{"compound": "model SiOCH: methylated a-SiO2, 2.8 Si-CH3 nm⁻², 1.4 OH nm⁻²", "system": "reaction [CHO2]* + Ru(tmm)(CO)3 → [CHO2]Ru(tmm)(CO)2* + CO (Ru(tmm)(CO)3 = tricarbonyl(trimethylenemethane)ruthenium) at a full inhibitor layer of HCOOH (bound by HCOOH + OH* → CHO2* + H2O; 1.4 per nm²), at a gas pressure of 10 Pa, in a 1.45 nm² simulation cell", "method": "transition-state theory on r2SCAN+rVV10", "remark": "not checked against measurements; an unconfirmed saddle; one patch of a glass that a learned potential made; the slab may have a lower form; with estimated vibrations", "log10 of the net rate per site in s⁻¹ at 150 °C, ignoring competing reactions": -18.6, "log10 of the net rate per site in s⁻¹ at 250 °C, ignoring competing reactions": -15.2, "log10 of the net rate per site in s⁻¹ at 350 °C, ignoring competing reactions": -12.8}